Calculated properties

Crystal  Space group  Case  Theory  Remark  Specific surface energy [J/m^2]
Nb5Mo  P4/mmm  (110) surface, 9.2 Å film  GGA-PBEsol  -  2.48
ScTiIr  Pnma  (100) surface, 9.7 Å film  r²SCAN+SOC  doubtful: it includes the strain energy of another functional's geometry  1.92